Calculated properties

Crystal & Space group & Case & Functional & Result \\
\hline
yttrium thallium telluride (YTlTe2) & C2/m & - & PET-OMAD-S (machine-learned potential) & volume 32.9 Å^3/atom \\
WOBr3 & C2/m & [100] axis strained uniaxially by -2% & r2SCAN+rVV10 & electronic density of states near the Fermi level (within about 0.2 eV) 0.862 states/eV per atom \\
SiBr2Cl & C2/m & at p = 2 GPa & BEEF-vdW & frequency of the lowest Γ-point optical mode (negative values denote imaginary frequencies) 26.47 cm^-1 \\
Hg4Se3S & P-43m & - & Stillinger-Weber (force field) & volume 27.4 Å^3/atom \\